Computed values

According to r2SCAN, Ga2SiN3 (space group Pmn2_1, No. 31) has a mean atomic volume of 12 Å³/atom.

At the r2SCAN+U level, Ni2MoO6 (nickel molybdenum oxide) (space group P-3, No. 147) shows a mean atomic volume of 13 Å³/atom.